r2SCAN run on BaScO3 [Pm-3m], (110) surface, ending in half a plane of O over BaScO finished: workfunction = 5.69 eV
r2SCAN run on hexagonal YbCuPb(10-10) slab [P6_3/mmc, #194], CuPb termination above 2 Yb finished: workfunction = 4.58 eV
r2SCAN run on tetragonal La5Cu4As4O4Cl2(001) slab [I4/mmm, #139], Cl termination above La finished: workfunction = 5.00 eV
r2SCAN run on tetragonal UNi2Ge2(101) slab [I4/mmm, #139], a half layer of U termination above Ni finished: workfunction = 3.30 eV
r²SCAN+rVV10 run on cubic antiperovskite Sr3SnO(100) slab, SrSn termination above Sr2O finished: workfunction = 3.33 eV
r2SCAN run on hexagonal-diamond Ge(10-11) slab, Ge termination above Ge finished: workfunction = 4.92 eV [experiment: Ge (diamond, Fd-3m): work function 5 eV]
r2SCAN run on tetragonal Pd4Sb(121) slab [I4/m, #87], Pd4Sb termination above Pd4Sb finished: workfunction = 4.88 eV
r2SCAN run on hexagonal Y5Tl3(10-11) slab [P6_3/mcm, #193], Y termination above YTl finished: workfunction = 3.14 eV
r2SCAN run on monoclinic AuAl(001) slab [P2_1/m, #11], a half layer of Al termination above Al and Au finished: workfunction = 4.25 eV
r2SCAN run on TiW3 [P4/mmm], (100) surface, ending in TiW over 2 W finished: workfunction = 4.71 eV
r2SCAN run on orthorhombic La3Y2Mg3(011) slab [Immm, #71], Mg termination above La and Y finished: workfunction = 3.17 eV
r2SCAN run on rhombohedral SrCa2LaAu4(10-11) slab [R-3m, #166], Sr termination above Au finished: workfunction = 2.63 eV